Calculated properties

2H-silicon carbide, substitutional Se on the Si site (Se(Si)), 1 in 18 by r2SCAN => substitution energy 6.6 eV
TeSeO₄ (space group C222₁) by LDA (remark: doubtful) => hole effective mass (harmonic mean over directions) 2.038 mₑ
Sr₂TiO₃F₂ (space group P4/nmm) by SevenNet-l3i5 (machine-learned potential) => c44 28.38 GPa, ν (Hill average) 0.327, longitudinal sound speed in the polycrystalline material 5.553 km s⁻¹, shear sound speed (polycrystalline) 2.816 km s⁻¹, elastic Debye temperature θD 385.3 K
(100) Zr₄CoNi surface (space group I422), 12.7 Å film by r2SCAN => calculated E_gap 0.0 eV
ordered Sn₀.₄Si₀.₆ (space group Cm), neutral vacant Sn site (Va(Sn)) (site 1 of 4), 30-atom cell by r2SCAN (remark: doubtful: a label or description may not fit the structure that was computed) => average outward breathing displacement of the defect's nearest neighbours -0.784 Å
(11-20) Mn₂AuC surface (space group R-3m), 4.3 Å film by r2SCAN (remark: doubtful) => γ_surf 1.8 J/m²
Ni₂CuAl₅ (space group R3m) by MACE-MPA-0 (machine-learned potential) => c44 44.99 GPa, ν (Hill average) 0.339, longitudinal sound speed in the polycrystalline material 5.744 km s⁻¹, shear sound speed (polycrystalline) 2.835 km s⁻¹, elastic Debye temperature θD 393.3 K
CoPt₃Ni₂ (space group C2/m), neutral vacant Ni site (Va(Ni)) (site 3 of 3), 36-atom cell by BEEF-vdW => DOS within ~0.4 eV of EF 1.286 states/eV per atom, spin polarization around the Fermi energy -45.33 %, maximum local spin moment 1.996 Bohr magnetons
PtPd6Ag2 (space group C2/m), (100) surface, 16.6 Å film by r2SCAN => DOS within ~0.2 eV of EF 1.341 states/eV per atom
Ta₁₂V (space group R-3m), neutral vacant Ta site (Va(Ta)) (16-fold site), 52-atom cell by r2SCAN => DOS within ~0.4 eV of EF 0.948 states/eV per atom
Hf2PdNiSi2 (space group R3m) by LAK => hole effective mass (harmonic mean over directions) 0.585 mₑ
LaPtAlSi2 (space group I4mm), (100) surface, 13.0 Å film by BEEF-vdW (remark: doubtful: it includes the strain energy of another functional's geometry) => γ_surf 1.0 J/m²
MnPt₂Ni₉ (space group P-3m1) by PBEsol+SOC => net magnetization 0.8 μB/atom
FePt6Cu (space group Fm-3m), neutral Fe-on-Cu antisite, 32-atom cell by TM (remark: not the ground state) => DOS within ~0.4 eV of EF 0.886 states/eV per atom, spin polarization around the Fermi energy -16.65 %, maximum local spin moment 3.338 Bohr magnetons
CaAgAsO₄ (space group I-4), substitutional K on the Ca site (K(Ca)), 1 in 4 by PBEsol => substitution energy 3.4 eV
(001) CsHg₂GaTe₄ surface (space group I222), 14.1 Å film by HSE06 => calculated E_gap 2.2 eV